Q: What does r2SCAN meta-GGA give for an O atom (bonded to 2 Ga and 1 Zn; 3.27 Å from the defect) at an O vacancy holding two H (charge +2; as one H on metal and a hydroxyl; the missing O was bonded to 3 Ga; nearest metals Ga at 1.8 Å, Ga at 1.8 Å, Ga at 2.5 Å, Ga at 3.3 Å and Ga at 3.4 Å) in Ga-Zn-O in the amorphous phase (Ga:Zn at. ratio 5:1) (remark: not checked against measurements; a learned potential made the glass; without the cell's charged background, about 0.2 eV higher per unit of positive charge; with the core hole its sign may differ)?
A: The O 1s binding energy shift without final-state effects, relative to the O average in the defect-free film is -0.28 eV and the O 1s binding energy shift in the initial-state approximation, relative to the same atom without the defect is 0.18 eV.

Task: estimate the r2SCAN meta-GGA result for an O atom (bonded to 2 Ga and 2 Zn; to 1 Ga and 2 Zn without the defect; 2.93 Å from the defect) at an O vacancy (charge 0; the missing O was bonded to 3 Ga; nearest metals Ga at 1.6 Å, Ga at 1.7 Å, Ga at 2.4 Å, Zn at 3.0 Å and Zn at 3.4 Å) in Ga-Zn-O in the amorphous phase (Ga:Zn at. ratio 1:1) (remark: not checked against measurements; a learned potential made the glass; with the core hole its sign may differ).
Answer: O 1s binding energy shift without final-state effects, relative to the O average in the defect-free film -0.33 eV and O 1s binding energy shift in the initial-state approximation, relative to the same atom without the defect -0.02 eV

Q: What does r2SCAN meta-GGA give for an O atom (bonded to 1 In, 1 Ga and 1 Zn; 3.97 Å from the defect) at an O vacancy holding one H (charge +1; as H on metal; the missing O was bonded to 1 In, 1 Ga and 1 Zn; nearest metals Ga at 1.9 Å, Zn at 2.2 Å, Zn at 2.7 Å, In at 3.0 Å and Ga at 3.7 Å) in amorphous 2:1:2 indium-gallium-zinc oxide (remark: not checked against measurements; a learned potential made the glass; without the cell's charged background, about 0.2 eV higher per unit of positive charge; with the core hole its sign may differ)?
A: The O 1s binding energy shift without final-state effects, relative to the O average in the defect-free film is -0.51 eV and the O 1s binding energy shift in the initial-state approximation, relative to the same atom without the defect is 0.01 eV.

Task: estimate the r2SCAN meta-GGA result for an O atom (bonded to 2 In and 1 Zn; 3.79 Å from the defect) at interstitial H (charge -1; as a hydroxyl; nearest metals Zn at 2.4 Å, Zn at 2.5 Å, Ga at 2.5 Å, In at 2.8 Å and Ga at 3.0 Å) in amorphous In-Ga-Zn oxide (In:Ga:Zn = 2:1:3) (remark: not checked against measurements; a learned potential made the glass; metals trap two of the electrons, and in HSE06 such forms are almost never as stable as charge +1; includes a lasting rearrangement of the glass; without the cell's charged background, about 0.2 eV higher per unit of positive charge; with the core hole its sign may differ).
Answer: O 1s binding energy shift without final-state effects, relative to the O average in the defect-free film -0.75 eV and O 1s binding energy shift in the initial-state approximation, relative to the same atom without the defect 0.01 eV